Calculated properties

compound  symmetry  case  method  remark  result
Au2 Zn3  P-3m1, #164  -  PBEsol  -  mean atomic volume 16.9 Å3/atom
La2Lu3ZrGa4  C222  -  PET-OMAD-S (machine-learned potential)  -  mean atomic volume 24.9 Å3/atom
Ge1 Si2  P-3m1, #164  (0001) plane strained biaxially by -3%  PBEsol  -  lowest q = 0 optical phonon frequency ν_opt (minus sign if imaginary) 70.87 cm⁻¹; mean κ_lat (T = 300 K) 61.10 W/(m K); lattice thermal conductivity κ_⊥ (normal to c) at room temperature 66.66 W/(m K); c-axis lattice thermal conductivity at room temperature 49.99 W/(m K); average κ_L at room temperature (isotopically pure) 69.69 W/(m K)
Ni1 Rh1 Ti2  P4/mmm, #123  -  HSE06  -  elastic stiffness coefficient c13 152.5 GPa; elastic stiffness coefficient c33 274.2 GPa; elastic stiffness coefficient c44 46.73 GPa; Poisson's ratio (Hill) 0.368; v_L (polycrystal) 5.946 km s⁻¹; transverse wave speed c_T in a polycrystalline solid 2.719 km s⁻¹
HfTiNbPd  P4mm  -  MS2  doubtful: it includes the strain energy of another functional's geometry  formation enthalpy -0.33 eV atom⁻¹
dicobalt silicide (Co2Si)  P-62m, #189  cell parameters taken from Pd2Si  r²SCAN  -  magnetic moment per atom 1.05 μ_B/atom
Ag1 La1 N1  P4/nmm, #129  -  HISS  -  bulk elastic modulus 92 GPa
Be2 Cd1 Hg1 S4  I-4, #82  -  PET-OMat-S+D3(BJ) (machine-learned potential)  -  elastic stiffness coefficient c44 45.07 GPa; Poisson's ratio (Hill) 0.308; v_L (polycrystal) 4.872 km s⁻¹; transverse wave speed c_T in a polycrystalline solid 2.565 km s⁻¹; elastic Debye temperature θ_D 321.6 K